Simulation summary

At the r²SCAN level, the complex formed by a vacancy on the oxygen sublattice and a sulfur dopant on an oxygen site (VO–SO) in OZn (charge state 0) (remark: such values missed their lab check, which had only other elements) shows an initial-state Zn 2p binding-energy shift from the perfect crystal (one atom 1.2 Å from the defect's centre) of 1.50 eV, an initial-state Zn 2p binding-energy shift from the perfect crystal (one atom 2.0 Å from the defect's centre) of 0.93 eV, an initial-state Zn 2p binding-energy shift from the perfect crystal (mean over 2 atoms 2.8 Å from the defect's centre) of 0.49 eV, an initial-state Zn 2p binding-energy shift from the perfect crystal (mean over 2 atoms 2.9 Å from the defect's centre) of 1.03 eV and an initial-state Zn 2p binding-energy shift from the perfect crystal (one atom 3.7 Å from the defect's centre) of 0.47 eV.
At the r²SCAN level, the complex formed by the fluorine interstitial and a tin dopant on a gallium site (F_{i}–Sn_{Ga}) in GaInO4Zn in P2/m, no. 10 (row-ordered Ga/Zn, charge state 0) (remark: such values missed their lab check, which had only other elements) shows an initial-state Zn 2p binding-energy shift from the perfect crystal (mean over 2 atoms 2.6 Å from the defect's centre) of -0.20 eV, an initial-state In 3d binding-energy shift from the perfect crystal (mean over 2 atoms 3.2 Å from the defect's centre) of 0.16 eV, an initial-state In 3d binding-energy shift from the perfect crystal (one atom 3.9 Å from the defect's centre) of 0.10 eV and an initial-state Ga 2p binding-energy shift from the perfect crystal (one atom 4.1 Å from the defect's centre) of 0.22 eV.